Zr2Zn3 in P4/mbm, neutral Zn-on-Zr antisite, 30-atom cell by r2SCAN meta-GGA -> mean outward shift of the defect site's first shell of neighbours -0.023 Å, largest shift of a host atom 0.147 Å
monoclinic Ga₃Al₅P₅As₃ in Cm, no. 8, neutral phosphorus vacancy (V_P) (site 1 of 5), 32 atoms per supercell by r2SCAN meta-GGA -> mean outward shift of the defect site's first shell of neighbours -0.101 Å, largest shift of a host atom 0.458 Å
trigonal Sr₃SSe₂ in P3̄m1, no. 164, neutral sulfur vacancy (V_S), 24 atoms per supercell by HSE06 hybrid DFT -> mean outward shift of the defect site's first shell of neighbours 0.013 Å, largest shift of a host atom 0.013 Å
hexagonal Hf₄SeS in P6̄m2, no. 187, neutral sulfur vacancy (V_S), 24 atoms per supercell by r2SCAN meta-GGA -> mean outward shift of the defect site's first shell of neighbours -0.072 Å, largest shift of a host atom 0.074 Å
trigonal Mg₁₄AlSn in P312, no. 149, neutral magnesium vacancy (V_Mg) (next to 1 Al, 10 Mg and 1 Sn), 48 atoms per supercell by r2SCAN meta-GGA -> mean outward shift of the defect site's first shell of neighbours -0.035 Å, largest shift of a host atom 0.116 Å
trigonal HfPtTe₄ in P3̄m1, no. 164, neutral tellurium vacancy (V_Te) (next to 3 Hf), 24 atoms per supercell by r2SCAN+rVV10 -> mean outward shift of the defect site's first shell of neighbours 0.418 Å, largest shift of a host atom 0.497 Å
monoclinic FeAsO₄ in C2, no. 5, neutral arsenic-on-iron antisite defect (As_Fe), 24 atoms per supercell by DFT (PBEsol) -> mean outward shift of the defect site's first shell of neighbours -0.036 Å, largest shift of a host atom 0.675 Å
HfCo5 in F-43m, neutral Hf vacancy, 24-atom cell by r2SCAN meta-GGA -> mean outward shift of the defect site's first shell of neighbours -0.082 Å, largest shift of a host atom 0.207 Å
tetragonal Ca₂AuCu in P4/mmm, no. 123, neutral calcium vacancy (V_Ca), 32 atoms per supercell by r2SCAN meta-GGA -> mean outward shift of the defect site's first shell of neighbours 0.185 Å, largest shift of a host atom 0.219 Å
monoclinic AgMnO₂ in C2/m, no. 12, neutral manganese vacancy (V_Mn), 36 atoms per supercell by r2SCAN meta-GGA (remark: not the ground state) -> mean outward shift of the defect site's first shell of neighbours 0.205 Å, largest shift of a host atom 0.427 Å
tetragonal HfMn₂Pt₉ in P4/mmm, no. 123, neutral platinum vacancy (V_Pt) (site 2 of 4), 24 atoms per supercell by r2SCAN meta-GGA -> mean outward shift of the defect site's first shell of neighbours -0.035 Å, largest shift of a host atom 0.100 Å
orthorhombic Ta₂WMo₂ in Fmm2, no. 42, neutral tantalum-on-tungsten antisite defect (Ta_W), 35 atoms per supercell by r2SCAN meta-GGA (remark: doubtful: the result may have an error that comes from the set-up or the analysis) -> mean outward shift of the defect site's first shell of neighbours 0.013 Å